DFT results

Calculations on perovskite BaZrO3 with 1 La for Ba and 1 N for O in 8 formula units (lowest arrangement found, stress-free, space group P1, pseudocubic axes a ≤ b ≤ c) with GGA-PBEsol (remark: not checked against measurements) yield a unit cell parameter a of 4.149 Å, a length of lattice vector b of 4.155 Å, a unit-cell dimension c of 4.199 Å, a formula-unit volume of 72.38 Å3, an average bond angle at the anions bridging octahedra of 165.9 degrees and a max(abs(α − 90°), abs(β − 90°), abs(γ − 90°)) of 0.1 degrees. With r²SCAN, we obtain for (In, Y) co-doped layered hexagonal AlN with 12.5% In and 12.5% Y on the cation sites, layers held flat (stress-free, one quasi-random Al36In6Y6N48 cell) (remark: not checked against measurements) an a lattice parameter of 3.433 Å and a cell length c of 4.421 Å. With LDA, we obtain for zinc blende AlN co-doped with 8.33% Ga and 8.33% Y on the cation sites (stress-free, one quasi-random Al40Ga4Y4N48 cell) (remark: not checked against measurements) an a lattice parameter of 4.421 Å. With r2SCAN+rVV10, we obtain for a perovskite BaTiO₃ supercell of 8 formula units with 1 Ti replaced by Ga and another 1 by Ta (lowest arrangement found, stress-free, space group Cm, pseudocubic axes a ≤ b ≤ c) (remark: not checked against measurements) a unit cell parameter a of 3.999 Å, a length of lattice vector b of 3.999 Å, a unit-cell dimension c of 4.031 Å, a formula-unit volume of 64.46 Å3, an average bond angle at the anions bridging octahedra of 174.6 degrees and a max(abs(α − 90°), abs(β − 90°), abs(γ − 90°)) of 0.1 degrees. Calculations on rutile TiO₂ with 4 Ti replaced by Zn and 8 by Sb in a supercell of 12 formula units (lowest arrangement found, stress-free, space group P42/mnm, the ideal rutile cell's axes a ≤ b) with r2SCAN+rVV10 (remark: not checked against measurements) yield a unit cell parameter a of 4.672 Å, a length of lattice vector b of 4.672 Å, a unit-cell dimension c of 3.100 Å and a formula-unit volume of 33.83 Å3. With GGA-PBEsol, we obtain for Be/Hf co-doped rocksalt GaN with 12.5% Be and 12.5% Hf on the cation sites (stress-free, one quasi-random Ga36Be6Hf6N48 cell) (remark: not checked against measurements) an a lattice parameter of 4.268 Å. With r²SCAN, we obtain for zincblende ZnO with 33.3% Mn cation substitution (stress-free, one quasi-random Zn32Mn16O48 cell) (remark: not checked against measurements; an electronic state is unsure) an a lattice parameter of 4.614 Å. Calculations on layered hexagonal (held flat) ZnO with Li on 25% of the cation sites and In on 25% of the cation sites (stress-free, one quasi-random Zn24Li12In12O48 cell) with r2SCAN+rVV10 (remark: not checked against measurements) yield an a lattice parameter of 3.492 Å and a cell length c of 4.454 Å. With GGA-PBEsol, we obtain for beryllium telluride in F4̄3m a unit-cell parameter a of 5.612 Å. In the lab, it shows a = 5.59 Å (zincblende). Calculations on wurtzite-structure AlN containing 25 at.% calcium and 25 at.% tin relative to total cations (stress-free, one quasi-random Al24Ca12Sn12N48 cell) with GGA-PBEsol (remark: not checked against measurements) yield an a lattice parameter of 3.374 Å and a cell length c of 5.320 Å. With r²SCAN, we obtain for layered hexagonal (held flat) Al0.67Sc0.33N with As on 4.17% of the anion sites (stress-free, one quasi-random Al32Sc16N46As2 cell) (remark: not checked against measurements) an a lattice parameter of 3.488 Å and a cell length c of 4.294 Å. With GGA-PBEsol, we obtain for (Na, Ga) co-doped layered hexagonal ZnO with 8.33% Na and 8.33% Ga on the cation sites, layers held flat (stress-free, one quasi-random Zn40Na4Ga4O48 cell) (remark: not checked against measurements) an a lattice parameter of 3.446 Å and a cell length c of 4.436 Å. With r2SCAN+rVV10, we obtain for Be/Ge co-doped rocksalt GaN with 4.17% Be and 4.17% Ge on the cation sites (stress-free, one quasi-random Ga44Be2Ge2N48 cell) (remark: not checked against measurements) an a lattice parameter of 4.206 Å. With r2SCAN+rVV10, we obtain for (Er, F) co-doped anatase TiO₂ (1 Er_Ti + 1 F_O in 16 f.u.) (lowest arrangement found, stress-free, space group Pm, the ideal anatase cell's axes a ≤ b) (remark: not checked against measurements) a unit cell parameter a of 3.780 Å, a length of lattice vector b of 3.800 Å, a unit-cell dimension c of 9.737 Å, a formula-unit volume of 34.96 Å3 and a max(abs(α − 90°), abs(β − 90°), abs(γ − 90°)) of 0.1 degrees. Calculations on Al- and V-codoped o-Hf₀.₅Zr₀.₅O₂ (Pca2₁), Al at 9.38% and V at 9.38% of the cation sublattice (stress-free, one quasi-random Hf13Zr13Al3V3O64 cell) with GGA-PBEsol (remark: not checked against measurements) yield an a lattice parameter of 5.264 Å, a unit-cell dimension along the b axis of 4.968 Å and a cell length c of 5.026 Å. Calculations on zinc blende AlN co-doped with 8.33% B and 8.33% La on the cation sites (stress-free, one quasi-random Al40B4La4N48 cell) with r²SCAN (remark: not checked against measurements) yield an a lattice parameter of 4.428 Å. Calculations on polar orthorhombic (Pca21) HfO2 with La on 3.12% of the cation sites and V on 3.12% of the cation sites (stress-free, one quasi-random Hf30LaVO64 cell) with HSE (remark: not checked against measurements) yield an a lattice parameter of 5.293 Å, a unit-cell dimension along the b axis of 5.047 Å and a cell length c of 5.081 Å. Calculations on the 180° domain wall on the (112̄0) plane in wurtzite Al₀.₈₃₃Mg₀.₀₈₃Hf₀.₀₈₃N (the armchair inversion boundary, one random arrangement of 240 sites) with r2SCAN+rVV10 yield an a-axis lattice parameter (single domain) of 3.169 Å and a c_single-domain of 5.007 Å. Calculations on Mg- and Mo-codoped o-HfO₂ (Pca2₁), Mg at 3.12% and Mo at 3.12% of the cation sublattice (stress-free, one quasi-random Hf30MgMoO64 cell) with r²SCAN (remark: not checked against measurements) yield an a lattice parameter of 5.246 Å, a unit-cell dimension along the b axis of 5.022 Å and a cell length c of 5.055 Å. Calculations on In-doped layered hexagonal GaN (8.33% of cation sites, layers held flat) (clamped to the wurtzite phase's (0001) plane at +3% biaxial strain, one quasi-random Ga44In4N48 cell) with LDA (remark: not checked against measurements) yield an a lattice parameter of 3.277 Å and a cell length c of 4.788 Å. With GGA-PBEsol, we obtain for zinc blende AlN with B on 12.5% of the cation sites and Gd on 12.5% of the cation sites (stress-free, one quasi-random Al36B6Gd6N48 cell) (remark: not checked against measurements) an a lattice parameter of 4.421 Å. With r²SCAN, we obtain for zinc blende GaN co-doped with 25% Be and 25% Zr on the cation sites (stress-free, one quasi-random Ga24Be12Zr12N48 cell) (remark: not checked against measurements) an a lattice parameter of 4.506 Å. Calculations on Be/Zr co-doped rocksalt GaN with 8.33% Be and 8.33% Zr on the cation sites (stress-free, one quasi-random Ga40Be4Zr4N48 cell) with r2SCAN+rVV10 (remark: not checked against measurements) yield an a lattice parameter of 4.251 Å. With r²SCAN, we obtain for Ga-doped polar orthorhombic Hf₀.₂₅Zr₀.₇₅O₂ (Pca2₁) with Ga on 6.25% of cation sites and charge-compensating vacancies on 1.56% of O sites (stress-free, one quasi-random Zr23Hf7Ga2O63 cell) (remark: not checked against measurements) an a lattice parameter of 5.273 Å, a unit-cell dimension along the b axis of 5.051 Å and a cell length c of 5.084 Å.